First-principles data

crystal	space group	theory	remark	ω_max(Γ) [cm^-1]
Sr3HfZrO7	I4mm	MACE-MPA-0+D3(BJ) (machine-learned potential)	without LO-TO splitting	743
SiSn	P-3m1	DFT-r2SCAN	without LO-TO splitting	458